Simulation summary

(2×2)-O/Ru(0001) (0.25 ML, hcp hollow), surface Ru atom (bonded to O and 9 Ru, and to N of the adsorbate; 1.0 Å below the adsorbate-free surface's top heavy atom; one of 2 alike) beside the adsorbed product of the step Hf(NMe2)4 → Hf(NMe2)3* + NMe2*, coverage 0.99 × 10¹⁴ cm⁻²; r2SCAN+rVV10 (remark: the product may have lower forms); bonded Ru–O distance 2.10 Å; d_min(Ru–Ru) 2.53 Å; longest Ru–Ru bond length 2.85 Å; Ru(surface)-N(adsorbate) bond distance 2.11 Å
gaseous TiF3(NMe2)⁻, doublet, anion of: (dimethylamido)trifluorotitanium; ωB97X-D3(BJ); shortest Ti–F bond length (central atom to ligand) 1.870 Å; center-to-ligand d_max(Ti–F) 1.885 Å; r(Ti-N) 1.960 Å; smallest fluorine–titanium–fluorine angle 106 deg; maximum F–Ti–F valence angle 116 deg; F–Ti–N angle 107 deg
otherwise clean silicon (001)-(2×1) surface, reaction SiH2Cl* → SiHCl* + H* (decomposition of an adsorbed fragment; the group's H moves to a surface Si atom that is three or more bonds from its site, and its Si atom bonds to a surface Si atom that is two bonds from its site) at the two atoms of one dimer (Si-SiH2Cl and Si-Cl), 2.36 nm² surface cell; transition-state theory on rev-vdW-DF2//r2SCAN+rVV10 (remark: r2SCAN+rVV10 missed its lab check on barriers; a bare dimer is flat rather than buckled in some state; a spin crossing wasn't calculated); log10[k(400 °C)/s⁻¹] 5.6; log10[k(600 °C)/s⁻¹] 7.3; log10[k(800 °C)/s⁻¹] 8.3; log10[k(1000 °C)/s⁻¹] 9.1
Mo(110) under 3% of biaxial compression; r2SCAN+rVV10; E_vac − EF 4.89 eV